Computed values

1. GeSi₆C (P3m1, No. 156), +1.5% biaxial strain in the (0001) plane: DFT-HSE06 (remark: without LO-TO splitting) highest zone-center phonon frequency 656 cm⁻¹
2. ZnCd₂Se₃ (P3m1, No. 156), -2% uniaxial strain along [0001]: DFT-HSE06 (remark: without LO-TO splitting) highest zone-center phonon frequency 235 cm⁻¹